DFT results

gaseous CaF2⁺, doublet, cation of: calcium difluoride / ωB97X-D3(BJ) / Ca-F distance (center to ligand) 2.068 Å / F-Ca-F angle 57 degrees